Calculations on a Zn atom (bonded to 4 O at 1.89 to 2.31 Å) in low-density amorphous structure of InGaZnO$_{4}$ at 5.24 grams per cubic centimetre (sample 8, generated by quenching, no defect introduced) with HSE06 on r²SCAN geometries (remark: such values missed their lab check; a learned potential made the glass; the sign means little, as η is near 1) yield a quadrupole coupling C_Q of ⁶⁷Zn of 35.9 MHz.